Simulation summary

N_O in a-InGaZnO₄ (cooling rate 270 K/ps), oxygen site, original nearest neighbors: Ga 1.82 Å, In 2.14 Å, In 2.32 Å by HSE06 (relaxed in HSE06) (remark: a learned potential made the glass; not checked against measurements, and a related check on crystals missed; one site in one model) → reaction energy for filling the oxygen vacancy with ½N₂ (charge state 0 → -1, Fermi level at the CBM, negative if favorable) 0.45 eV, reaction energy for filling the oxygen vacancy with ½N₂ (charge state +2 → -1, Fermi level at the CBM, negative if favorable) 0.51 eV